Formula & Symmetry & Case & Method & Cell volume per atom [A^3/atom] \\
\hline
Cu6AlGa & Pmm2 & - & SevenNet-l3i5 (machine-learned potential) & 12.5 \\
ZrFe$_{2}$SrO$_{6}$ & P4/mmm & under 8 GPa & rigid-ion Morse (force field) & 10.7 \\